First-principles data

- hydroxylated β-Ga2O3(010), with 5.8 terminal OH and 5.8 bridging OH per nm², surface Ga atom (bonded to 3 O, and to 2 F of the adsorbate; 1.5 Å below the adsorbate-free surface's top heavy atom) beside reacted MoF6 (split into F5MoO (with O from the slab, on Ga) and F (on Ga)), coverage 0.73 per nm²: PBEsol ΔSCF on r2SCAN+rVV10 geometries (remark: its lab check passed, but had no case like this; its calibration, in a metal, may not carry over; other products may be lower) Ga 2p3/2 core ionization energy (relative to the vacuum level of the surface with no adsorbate, calibrated using one experimental peak) 1122.62 eV
- pristine GaAs (110) facet, surface Ga atom (bonded to 3 As, and to F of the adsorbate; 2.4 Å below the adsorbate-free surface's top heavy atom) beside reacted ClF3 (split into Cl (on As), F (on As) and 2 × F (on Ga)), surface coverage 0.74 nm⁻²: HSE06 ΔSCF on r2SCAN+rVV10 geometries (remark: its lab check passed, but had no case like this; its calibration, in a metal, may not carry over; other products may be lower) Ga 2p3/2 core ionization energy (relative to the vacuum level of the surface with no adsorbate, calibrated using one experimental peak) 1122.37 eV